DFT results

RPBE run on cubic LiI finished: TO phonon at Γ = 79.3 cm⁻¹; vs measured: zone-centre TO phonon 144 cm⁻¹ (NaCl structure)